1. O6 Sb1 Y1 Zr1 in P312, No. 149: GGA-PBEsol electron effective mass m* 0.50 m₀
2. Cs2SnF4I2 in I4/mmm: GGA-PBEsol volume per atom 28.8 A^3/atom
3. Sn5 Sr1 Te6 in C2/m, No. 12: GGA-PBEsol volume per atom 32.0 A^3/atom
4. AlPTe2Se2 in P1: HSE electron effective mass m* 0.57 m₀
5. Mn3B4 in Immm, at 8 GPa: GGA-PBEsol magnetization M 0.61 μ_B/atom
6. Cs2 F4 O2 Te1 in I4/mmm, No. 139, at 4 GPa: B3PW91 computed direct band gap 5.596 eV
7. Se1 Sn1 in R-3m, No. 166: rVV10 elastic constant C44 16.47 GPa, VRH Poisson's ratio 0.259; vs experiment: Se1 Sn1 (α, Pnma): Poisson's ratio 0.22
8. Nb2Ta5 in R-3m, on the lattice of Nb2W5: r²SCAN average nearest-neighbour interatomic distance 2.759 Å, average nearest-neighbor distance at the 8-coordinate Ta site 2.777 Å
9. Mn1 W5 in Cmmm, No. 65, spins alternating (110) planes: r²SCAN magnetization M 0.00 μ_B/atom
10. Te1 Ti1 in Cmcm, No. 63: AM05 computed energy gap 0.00 eV
11. Cd2 Hg3 S5 in R3m, No. 160, +2.4% uniaxial strain along [1-100]: HSE computed energy gap 0.88 eV
12. He in P63/mmc, No. 194, at 1.5 GPa: BEEF-vdW computed energy gap 18.31 eV
13. Hf1 S4 Zr1 in P-3m1, No. 164: GW (G0W0 from PBEsol) computed energy gap 1.66 eV
14. C38H40Cl6N6O2S2 in P-1, No. 2, at 2 GPa: rVV10 (remark: without LO-TO splitting) highest Γ-point phonon frequency 3127 cm⁻¹
15. Mn2GeCl6 in C2/m, on the lattice of Mn2GeBr6: MVS largest local magnetic moment (spin contribution) 4.563 μB
16. As4 Be1 Mg1 Si2 in I-4, No. 82, -2% biaxial strain in the (001) plane: HSE computed energy gap 1.78 eV
17. Cd2 Hg2 S7 Se1 Zn4 in Pm, No. 6, +3% shear strain between [010] and [001]: Stillinger-Weber (force field) E_strained − E_unstrained 1.588 meV atom⁻¹, shearing stress (τ) 0.753 GPa
18. Ga4N2AsSb in P-4m2: r²SCAN refractive index at 193 nm 1.862, extinction coefficient at 193 nm 2.470
19. Fe4 Si4 U1 in I4/m, No. 87, +3.6% biaxial strain in the (001) plane: PBEsol+SOC (remark: not the ground state) magnetization M 0.24 μ_B/atom
20. Hg3 Mg1 S1 Te3 in Amm2, No. 38: GGA-PBEsol K0 43 GPa
21. Pt2CuZn in Fm-3m: HSE computed energy gap 0.00 eV
22. NbZn2Tl in P4/mmm: LDA computed energy gap 0.00 eV
23. C1 Li1 N1 O1 in R-3, No. 148: evGW0@PBEsol computed energy gap 8.62 eV
24. Cr1 Cu1 Te2 in R-3m, No. 166: WC electronic density of states near the Fermi level (within about 0.2 eV) 0.181 states/eV per atom, Fermi velocity averaged over the Fermi surface 3.049 10⁵ m/s, degree of spin polarisation around EF 70.36 %, largest local magnetic moment (spin contribution) 2.928 μB